Computed values

At the transition-state theory on optB88-vdW//r2SCAN+rVV10 level, (benzene)(1,3-cyclohexadiene)ruthenium adsorbed on β-Si3N4(0001) with 6.0 OH and 6.0 NH per nm² (1.50 nm² cell, gas at 10 Pa) (remark: not checked against measurements; the slab has a lower form) shows a log10 of the equilibrium site occupancy (fraction of sites) by the intact molecule at 250 °C, neglecting reactions of -6.8. At the r2SCAN+rVV10 level, the reaction MoO2Cl2 → MoOCl2* + O* on Cu(100), with half a layer of Cl in fourfold hollows (c(2×2)) (1.01 nm² cell) shows an atoms-in-molecules (AIM) charge of the reacting Cu atom at the transition state of 0.34 e, an atoms-in-molecules (AIM) charge of the reacting Cl atom at the transition state of -0.58 e, an atoms-in-molecules (AIM) charge of the reacting Mo atom at the transition state of 2.17 e and an atoms-in-molecules (AIM) charge of the reacting O atom at the transition state of -1.11 e. At the transition-state theory on optB88-vdW//r2SCAN+rVV10 level, the reaction HfCl4 → HfCl3* + Cl* at a full inhibitor layer of acetylacetone (enol) (bound by Hacac → C5H7O2* + ½ H2; 3.4 per nm²) on TiN(100) (clean surface) (1.78 nm² supercell, gas pressure 10 Pa) (remark: not checked against measurements; from a constrained structure, not a true saddle; the top may be a constrained point on the way into the layer; with estimated vibrations) shows an activation energy of the reaction from the adsorbed state, from the local Arrhenius slope at 250 °C of 0.89 eV, a log10 of the forward rate constant from the adsorbed state (s⁻¹) at 250 °C of 3.0, a log10 of the back-reaction rate constant in s⁻¹ at 250 °C of 9.4 and a log10 of the one-way (forward) rate per site in s⁻¹ at 250 °C, with no reverse reaction of -5.6. According to r2SCAN+rVV10, WF6 adsorbed on a full inhibitor layer of (dimethylamino)trimethylsilane (bound by SiMe3(NMe2) → SiC5H14N* + ½ H2; 2.0 per nm²) on bare W(110) (1.48 nm² cell) (remark: it binds more strongly between the inhibitors; the adsorbed precursor is ionized, so this holds only at about one per cell) has a minimum F(molecule)–H(inhibitor) distance of 2.39 Å, an elevation of the precursor's W above the highest non-hydrogen atom of the undisturbed layer of 1.3 Å and a total Bader charge of the adsorbed molecule of -0.70 e. According to transition-state theory on rev-vdW-DF2//r2SCAN+rVV10, dicarbonyl(cyclopentadienyl)cobalt adsorbed on a full inhibitor layer of acetylacetone (enol) (bound by Hacac → C5H7O2* + ½ H2; 2.7 per nm²), less one molecule per cell, on clean (0001) surface of cobalt (1.47 nm² supercell, gas pressure 10 Pa) (remark: not checked against measurements; with estimated vibrations) has a log10 of the equilibrium site occupancy (fraction of sites) by the intact molecule at 250 °C, neglecting reactions of 0.0. At the ωB97M-V//r2SCAN+rVV10 level, the reaction RuH(PhEt)* + H2 → RuH(H2)* + PhEt on Si(100)-(2×1), with one H on each dimer atom, carrying the product of Ru(PhEt)(Et-chd) → Ru(PhEt)* + Et-chd (1.18 nm² of surface per supercell) (remark: not checked against measurements; the precursor's own reaction is doubtful) shows a reaction energy including product desorption, relative to the separated reactants of 2.06 eV. According to transition-state theory on rev-vdW-DF2//r2SCAN+rVV10, the reaction O-H* + MoO2(acac)2 → O-MoO2(acac)* + Hacac (MoO2(acac)2 = bis(acetylacetonato)dioxomolybdenum) on hydroxylated monoclinic ZrO2(-111), with 4.5 bridging OH per nm² (1.33 nm² cell, gas at 10 Pa) (remark: this method missed its lab check on sticking probabilities; with estimated vibrations) has a log10 of the back-reaction rate constant in s⁻¹ at 250 °C of -2.1 and a log10 of the reaction probability at 250 °C of -0.1. At the transition-state theory on r2SCAN+rVV10 level, the reaction [C4H9S]* + HfCl4 → Cl* + [C4H9S]HfCl3 at a full inhibitor layer of butanethiol (bound by BuSH + NH2* → C4H9S* + NH3; 3.8 per nm²), less one molecule per cell, on aminated m-HfO2(001) slab carrying bridge-bonded NH2 (3.8 nm⁻²) and bridge-bonded OH (3.8 nm⁻²) (1.06 nm² supercell, gas pressure 10 Pa) (remark: not checked against measurements; in the adsorbed product the ligand only bridges to the surface; no saddle was found; the product can fall back, so it assumes a further step that takes 1 s; the products lie above the transition state; the slab has a lower form; with estimated vibrations) shows a log10 of the net rate per site in s⁻¹ at 150 °C, for this reaction in the absence of competing ones of -9.5, a log10 of the net rate per site in s⁻¹ at 250 °C, for this reaction in the absence of competing ones of -5.9 and a log10 of the net rate per site in s⁻¹ at 350 °C, for this reaction in the absence of competing ones of -1.7. According to transition-state theory on rev-vdW-DF2//r2SCAN+rVV10, the reaction HfCp(NMe2)3 → C11H22HfN3* + H* (by C-H scission; HfCp(NMe2)3 = (cyclopentadienyl)tris(dimethylamido)hafnium) at a full inhibitor layer of butyltrihydroxysilane (bound by Si(nBu)(OH)3 → SiC4H11O3* + ½ H2; 5.1 per nm²) on bare Ru(0001) (1.57 nm² cell, gas at 10 Pa) (remark: not checked against measurements; from a constrained structure, not a true saddle; the final products' energy is unknown; with estimated vibrations) has a log10 of the net rate per site in s⁻¹ at 150 °C, for this reaction in the absence of competing ones of -81.4, a log10 of the net rate per site in s⁻¹ at 250 °C, for this reaction in the absence of competing ones of -67.2 and a log10 of the net rate per site in s⁻¹ at 350 °C, for this reaction in the absence of competing ones of -57.5. According to r2SCAN+rVV10, the reaction MoO2Cl2 → MoOCl2* + O* at a full inhibitor layer of butanethiol (bound by BuSH → C4H9S* + ½ H2; 6.5 per nm²) on NiAl(110) (clean surface) (0.92 nm² of surface per supercell) (remark: not checked against measurements; includes a rearrangement of the surface; the inhibitors move aside, over an unknown barrier) has an energy of the adsorbed products relative to the separated reactants of -0.50 eV. At the HSE06-D3(BJ)//r2SCAN+rVV10 level, the reaction Ru(EtCp)* + H2 → RuH* + EtCpH on methylated amorphous SiO2 (a model of SiOCH), with 2.8 Si-CH3 and 1.4 OH per nm², carrying the product of O-H* + Ru(EtCp)(NC4H4) → O-Ru(EtCp)* + pyrrole (1.45 nm² of surface per supercell) (remark: not checked against measurements; one patch of a glass that a learned potential made; the reference surface relaxed to a lower form; the slab may have a lower form) shows a reaction energy including product desorption, relative to the separated reactants of 3.02 eV and an overall reaction energy, separated reactants to separated products (annealed surface) of 2.88 eV. According to transition-state theory on HSE06-D3(BJ)//r2SCAN+rVV10, the reaction O-H* + Ru(EtCp)2 → O-Ru(EtCp)* + EtCpH (Ru(EtCp)2 = bis(ethylcyclopentadienyl)ruthenium) at a full inhibitor layer of aniline (bound by aniline + OH* → C6H6N* + H2O; 4.9 per nm²) on ZnO(0001) (wurtzite, hydroxylated, bridging OH 5.6/nm²) (1.44 nm² supercell, gas pressure 10 Pa) (remark: not checked against measurements; from a constrained structure, not a true saddle; its electronic state is in doubt; the final products' energy is unknown; the polar slab has an unscreened field; with estimated vibrations) has a log10 of the net rate per site in s⁻¹ at 150 °C, for this reaction in the absence of competing ones of -120.7, a log10 of the net rate per site in s⁻¹ at 250 °C, for this reaction in the absence of competing ones of -97.9 and a log10 of the net rate per site in s⁻¹ at 350 °C, for this reaction in the absence of competing ones of -82.4.